Computed values

crystal & symmetry & case & theory & electron effective mass [m_e] \\
\hline
Ba3SrTaNbO9 & P3m1 & - & GGA-PBE & 0.96 \\
Cs3Mg3Br7Cl2 & C2/m & - & GGA-PBEsol & 0.36 \\
SnGeSi4O12 & C2 & - & PBE+D3 & 0.62 \\
WMoO6 & Pmn21 & atomically thin sheet, thickness of 2 layers & r2SCAN+rVV10 & 0.55 \\